Relaxed structures from a DFT study of the aqueous cleavage of the Zr-N bond of ZrF3-NH2 (a cluster model of the oxidised surface of a nitride of Zr) by acid hydrolysis with H3O⁺; 3 further explicit waters, hydrolysis

They can include metastable forms and fragments. Learned potentials proposed many of the starting structures.

The reactants' complex (3 F, 11 H, 1 N, 4 O and 1 Zr atoms, charge +1, singlet), relaxed in B3LYP-D4 in a continuum of water:
20
pbc="F F F"
F -1.022 1.161 1.109
Zr 0.601 0.529 0.175
F 1.326 1.593 -1.328
F 1.937 -0.163 1.459
N 1.345 2.486 1.223
O -0.272 -1.531 0.752
O 1.63 -1.04 -1.215
O -1.021 0.236 -1.434
O -2.742 -1.57 -0.348
H 1.21 2.456 2.238
H 0.849 3.315 0.881
H 2.343 2.651 1.061
H -1.213 -1.69 0.488
H -0.187 -1.783 1.685
H 1.863 -1.906 -0.842
H 2.4 -0.744 -1.728
H -1.762 -0.375 -1.193
H -0.717 -0.033 -2.315
H -3.067 -2.346 -0.833
H -3.5 -1.247 0.166

The products' complex (3 F, 11 H, 1 N, 4 O and 1 Zr atoms, charge +1, singlet), relaxed in B3LYP-D4 in a continuum of water:
20
pbc="F F F"
F 2.337 -2.53 0.433
Zr 1.432 -0.772 0.35
F -0.285 -1.29 1.211
F 3.078 0.328 0.143
N -1.871 -0.431 -1.862
O 0.516 1.289 0.607
O 2.049 -0.513 2.588
O 0.839 -0.91 -1.559
O -2.112 1.584 0.177
H -2.136 -0.104 -2.797
H -2.406 -1.277 -1.64
H -2.078 0.307 -1.159
H -0.459 1.446 0.473
H 0.983 2.077 0.289
H 2.988 -0.43 2.824
H 1.646 -1.073 3.271
H -0.84 -0.645 -1.831
H 1.376 -0.902 -2.365
H -2.392 2.472 -0.101
H -2.664 1.373 0.949
